DFT results

Crystal & System & Theory & Remark & ALD process window, max. temperature (50–400 °C scanned) [°C] \\
\hline
thermal ALD of rhodium on (111)-oriented rhodium by sequential exposure to Rh(C2H4)2(acetylacetonate) and H2O & doses: 10 Pa for 2 s then 100 Pa for 10 s, with 5 s purges, acac: acetylacetonate & a mean-field microkinetic model on rev-vdW-DF2 (worse than guessing on published processes) & this model missed its lab check; the model has no sink for the precursor's carbon, so any that stays limits growth; no sign that the precursor is stable; rests on which adsorbates are assumed to crowd each other; the precursor may go on decomposing, so the real window may end far lower; the film may be impure & 400 \\
thermal ALD of Ru on Ru(0001) from Ru(MeCp)2, then O3, then H2 & doses: 10 Pa for 2 s then 100 Pa for 10 s then 100 Pa for 10 s, with 5 s purges & a mean-field microkinetic model on r2SCAN+rVV10//rev-vdW-DF2 (worse than guessing on published processes) & this model missed its lab check; the model has no sink for the precursor's carbon, so any that stays limits growth; no sign that the precursor is stable & 400 \\